compound; space group; functional; result; observed
ZrSc2Pt3Hg3; Amm2; r2SCAN; "density 13.11 g/cm³; average nearest-neighbour interatomic distance 2.800 Å; length of lattice vector a 3.456 Å; unit-cell parameter b 13.10 Å; c-axis lattice parameter 7.656 Å; mean distance between the mercury site and the 4 closest atoms 2.753 Å"; -
LaPt2Ga; P6_3/mmc; r2SCAN; "density 11.97 g/cm³; average nearest-neighbour interatomic distance 2.747 Å; length of lattice vector a 4.393 Å; c-axis lattice parameter 9.938 Å; mean distance between the platinum site and the 11 closest atoms 2.964 Å"; -
BaAuAlH6; F-43m; PBEsol; "density 5.416 g/cm³; average nearest-neighbour interatomic distance 1.966 Å; length of lattice vector a 7.666 Å"; -
Co8Mn3FeGa4; Pm-3m; PBEsol; "density 9.017 g/cm³; average nearest-neighbour interatomic distance 2.435 Å; length of lattice vector a 5.634 Å; mean distance between the iron site and the 8 closest atoms 2.431 Å"; -
Mg4La2PtZn; Amm2; r2SCAN; "density 5.496 g/cm³; average nearest-neighbour interatomic distance 2.836 Å; length of lattice vector a 8.116 Å; unit-cell parameter b 4.514 Å; c-axis lattice parameter 10.48 Å; mean distance between the zinc site and the 9 closest atoms 2.943 Å"; -
SnZn4S3Se2; Imm2; HSE06; "density 4.479 g/cm³; average nearest-neighbour interatomic distance 2.431 Å; length of lattice vector a 3.954 Å; unit-cell parameter b 4.000 Å; c-axis lattice parameter 29.74 Å; mean distance between the tin site and the 4 closest atoms 2.834 Å"; -
Ir4CuNi3; Amm2; r2SCAN; "density 16.44 g/cm³; average nearest-neighbour interatomic distance 2.566 Å"; -
MgLaCu2Sb2; P-3m1; PBEsol; "density 7.052 g/cm³; average nearest-neighbour interatomic distance 2.772 Å; length of lattice vector a 4.499 Å; c-axis lattice parameter 7.171 Å; mean distance between the copper site and the 7 closest atoms 2.787 Å"; -
CdSn3S3Se; R3m; r2SCAN; "density 5.528 g/cm³; average nearest-neighbour interatomic distance 2.864 Å; length of lattice vector a 4.097 Å; c-axis lattice parameter 39.90 Å; mean distance between the tin site and the 6 closest atoms 2.928 Å"; -
CaCuSbTe3; P2_1/m; HSE06; "density 5.708 g/cm³; average nearest-neighbour interatomic distance 2.874 Å; length of lattice vector a 9.022 Å; unit-cell parameter b 4.270 Å; c-axis lattice parameter 9.364 Å; β (conventional cell) 101.2 °"; -
Ag2ZnSnS4; Ama2; PBEsol; "density 4.906 g/cm³; average nearest-neighbour interatomic distance 2.383 Å; length of lattice vector a 8.019 Å; unit-cell parameter b 8.083 Å; c-axis lattice parameter 11.03 Å"; Ag2ZnSnS4 (pirquitasite, I-4): density = 4.822 g/cm³ (X-ray density, natural mineral)
As7PS12; Pm; HSE06+D3; "density 3.583 g/cm³; average nearest-neighbour interatomic distance 2.250 Å; length of lattice vector a 11.12 Å; unit-cell parameter b 3.484 Å; c-axis lattice parameter 11.24 Å; β (conventional cell) 90.38 °"; -